Simulation summary

When tetragonal RuPd$_2$NiGe$_2$ (100) (P4$_2$/nmc) (5.5 Å thin film) is calculated with r²SCAN, the surface energy is 1.61 J/m².
We ran MACE-MPA-0 (machine-learned potential) on tetragonal NaCuC$_2$ (P4/mmm) and found that its shear modulus (Hill average) is 22.20 GPa, its Young's modulus (Hill average) is 56.54 GPa, its elastic constant C11 is 42.27 GPa, its elastic constant C12 is 7.38 GPa, its elastic constant C13 is 8.32 GPa and its elastic constant C33 is 398.5 GPa.
We ran GGA-PBEsol on tetragonal Mg$_2$Zn$_3$S$_4$Se (100) (I$\bar{4}$m2) (7.8 Å thin film) and found that its calculated band gap is 2.37 eV.
We ran r2SCAN+SOC on the (110) surface of Fr2NbBr6 (Fm-3m) (15.2 Å film) and found that its density of states within about 0.2 eV of the Fermi level is 1.283 states/eV per atom.
We ran r²SCAN on the (001) surface plane of monoclinic iron thiochromite (FeCr$_2$S$_4$) (C2/m) (10.2 Å thin film) (remark: doubtful: the result may have an error that comes from the set-up or the analysis) and found that its work function is 5.14 eV.
We ran vdW-DF-cx on the (100) surface of Sr2Pt2Sn (C2/c) (9.8 Å film) (remark: doubtful: it includes the strain energy of another functional's geometry) and found that its surface energy is 0.97 J/m².
When the (001) surface of IrBiP (P21/c) (8.8 Å film) is calculated with r²SCAN, the surface energy is 1.16 J/m².
We ran WC on a neutral gallium vacancy (next to 1 N) in trigonal Ga$_2$AlN$_2$P (P3m1) (24-atom host supercell, chemical potentials taken from the elemental phases) (remark: doubtful: it includes the strain energy of another functional's geometry) and found that its formation energy is 0.67 eV.